Within GGA-PBE, SrNi2 (111) (No. 227) (alternative termination, non-spin-polarized) is found to have a surface energy of 0.8 J/m2.
Ba in 30 nm of Ga24In12N36 was studied in VASP (PBE+U), where its level above the valence edge equals 0.9872 eV, its barrier to electron capture equals 0.228 eV, its log10 of the SRH lifetime equals -7.19 s and its log10 of the internal quantum efficiency at 10 A/cm² equals 1.27 %.